When the (11-20) surface of MgCdZn2S4 in P3m1 (3.9 Å film) is calculated with DFT (PBE) (remark: doubtful: it includes the strain energy of another functional's geometry), the surface energy σ is 0.38 J m-2. When thortveitite-type In$_2$Si$_2$O$_7$ (110) (film 15.4 angstroms in thickness) is calculated with DFT-LDA, the surface energy σ is 1.11 J m-2. When TaWN$_2$ (11$\bar{2}$0) in P3m1 (film 6.1 angstroms in thickness) is calculated with DFT (PBE), the surface energy σ is 1.15 J m-2. When the (001) surface of HfTiO4 in P2/c (5.1 Å film) is calculated with SevenNet-l3i5 (machine-learned potential), the surface energy σ is 1.00 J m-2. When ordered Hf$_{0.5}$Ti$_{0.5}$Si$_2$ (110) in F222 (film 4.3 angstroms in thickness) is calculated with DFT (PBEsol) (remark: doubtful: it includes the strain energy of another functional's geometry), the surface energy σ is 2.14 J m-2. We ran PBE+D3(BJ) on the (110) surface of chalcopyrite AgGaS2 in I-42d (4.0 Å film) (remark: doubtful: it includes the strain energy of another functional's geometry) and found that its surface energy σ is 0.52 J m-2. When the (100) surface of YNi2Ge2 in I4/mmm (6.1 Å film) is calculated with DFT (PBE), the surface energy σ is 1.50 J m-2. When Li$_3$Al$_2$GaO$_6$ (010) in C2/m (film 4.3 angstroms in thickness) is calculated with DFT (PBEsol), the surface energy σ is 2.25 J m-2. We ran r2SCAN meta-GGA on wolframite-type MgWO$_4$ (010) in P2/c (film 11.5 angstroms in thickness) and found that its surface energy σ is 0.66 J m-2. When the (110) surface of B2 RuAl in Pm-3m (6.4 Å film) is calculated with DFT (PBEsol) (remark: doubtful: it includes the strain energy of another functional's geometry), the surface energy σ is 2.50 J m-2. When wurtzite ZnS (10$\bar{1}$0) (film 10.0 angstroms in thickness) is calculated with DFT (PBE), the surface energy σ is 0.37 J m-2. We ran EAM (force field) on Fe (111) in Fm$\bar{3}$m (film 17.7 angstroms in thickness) and found that its surface energy σ is 2.16 J m-2. Experimentally, Fe (phase not stated) has a mean surface energy of 2 J/m² (high temperature, creep of wires). When PtGe$_2$ (010) in Pnnm (film 9.3 angstroms in thickness) is calculated with DFT (PBEsol), the surface energy σ is 1.33 J m-2. We ran DFT (PBEsol) on LiAg$_3$ (10$\bar{1}$1) in P6$_3$/mmc (film 10.1 angstroms in thickness) and found that its surface energy σ is 1.00 J m-2. We ran DFT (PBE) on MoRu (11$\bar{2}$0) in P$\bar{6}$m2 (film 8.2 angstroms in thickness) (remark: doubtful: it includes the strain energy of another functional's geometry) and found that its surface energy σ is 2.59 J m-2. We ran EAM (force field) on Pd$_2$Au (001) in Cmcm (film 9.9 angstroms in thickness) and found that its surface energy σ is 1.42 J m-2. When ScGaO$_3$ (11$\bar{2}$0) in R3c (film 7.7 angstroms in thickness) is calculated with PET-OMAD-S (machine-learned potential), the surface energy σ is 1.33 J m-2. We ran PET-OMat-S (machine-learned potential) on ordered Sc$_{0.6}$In$_{0.4}$N (100) in C2/m (film 18.7 angstroms in thickness) and found that its surface energy σ is 2.08 J m-2. When the (100) surface of Mg3NP in Pnma (8.9 Å film) is calculated with DFT-LDA (remark: doubtful: it includes the strain energy of another functional's geometry), the surface energy σ is 1.36 J m-2. We ran vdW-DF on InGaZnO$_4$ (11$\bar{2}$0) in R3m (film 6.6 angstroms in thickness) (remark: doubtful: it includes the strain energy of another functional's geometry) and found that its surface energy σ is 1.11 J m-2. We ran SevenNet-l3i5 (machine-learned potential) on CoAg (11$\bar{2}$0) in P$\bar{6}$m2 (film 5.3 angstroms in thickness) and found that its surface energy σ is 1.15 J m-2. When MnGaSn (100) in P4/nmm (film 6.1 angstroms in thickness) is calculated with DFT-LDA, the surface energy σ is 1.35 J m-2. We ran vdW-DF-cx on CuO (101) in P4$_2$/mmc (film 7.6 angstroms in thickness) (remark: doubtful: it includes the strain energy of another functional's geometry) and found that its surface energy σ is 0.92 J m-2. We ran AM05 on ordered InTe$_{0.5}$Se$_{0.5}$ (110) in P4/mmm (film 12.2 angstroms in thickness) (remark: doubtful: it includes the strain energy of another functional's geometry) and found that its surface energy σ is 0.23 J m-2. When the (0001) surface of TaSi in P63/mmc (4.9 Å film) is calculated with DFT-LDA, the surface energy σ is 1.68 J m-2. When InSb (110) (film 4.6 angstroms in thickness) is calculated with DFT (PBEsol), the surface energy σ is 0.38 J m-2. We ran MACE-MPA-0 (machine-learned potential) on IrNi$_2$Cu (110) in Pmmm (film 6.4 angstroms in thickness) and found that its surface energy σ is 1.77 J m-2. We ran PBE+D3(BJ) on Al$_3$PAsSb (010) in Imm2 (film 4.1 angstroms in thickness) (remark: doubtful: it includes the strain energy of another functional's geometry) and found that its surface energy σ is 0.77 J m-2. When BAlN$_2$ (010) in Pmn2$_1$ (film 15.1 angstroms in thickness) is calculated with DFT (PBEsol), the surface energy σ is 5.66 J m-2. When β-Sn$_3$N$_4$ (0001) (film 5.2 angstroms in thickness) is calculated with PET-OMat-S (machine-learned potential) (remark: doubtful: the cell's symmetry or starting geometry may have kept it from a lower structure), the surface energy σ is 1.54 J m-2. When the (010) facet of frohbergite (FeTe$_2$) (film 12.2 angstroms in thickness) is calculated with DFT-LDA (remark: doubtful), the surface energy σ is 1.20 J m-2. We ran DFT (PBEsol) on CsCl-type ScAg (110) (film 9.6 angstroms in thickness) and found that its surface energy σ is 1.30 J m-2.